Calculated properties

With r2SCAN+rVV10, we obtain for a free-standing (010) slab of monoclinic (P21/c) Hf0.5Zr0.5O2 with 5 cation layers (bare, with alternating planes of hafnium and zirconium) (remark: not checked against measurements; the k-mesh can miss a band edge) an electron affinity from the bulk CBM, averaged over both surfaces of 3.87 eV.